formula, case, theory, remark, result
a bilayer of WSiGeN4 (N-Si-N-W-N-Ge-N from the bottom) on WSi2N4 sliding from AbBcBbA BaAcAaB to AbBcBbA CbBaBbC stacking, "sites lettered from the bottom, anions in capitals, strained to a common lattice", optB86b-vdW, not checked against measurements, lattice constant 2.932 Å; change in the electrostatic potential offset (upper vacuum plateau minus lower) 0.3 mV; switchable 2D polarization (half the absolute change in out-of-plane dipole moment per unit area) 0.001 pC/m; peak interlayer shear stress (out of AbBcBbA BaAcAaB stacking) 1215 MPa
a bilayer of PtSSe (S-Pt-Se from the bottom) on PtSe2 sliding from AbC AcB to AbC BaC stacking, "sites lettered from the bottom, anions in capitals, strained to a common lattice", r2SCAN+rVV10, not checked against measurements, lattice constant 3.646 Å; biaxial strain in the PtSe₂ layer -1.12 %; biaxial lattice strain of the PtSSe layer (S-Pt-Se upward from the bottom) 1.09 %; magnitude of ΔV across a lone PtSSe layer on this lattice 0.736 V; change in the electrostatic potential offset (upper vacuum plateau minus lower) -178.5 mV; switchable 2D polarization (half the absolute change in out-of-plane dipole moment per unit area) 0.790 pC/m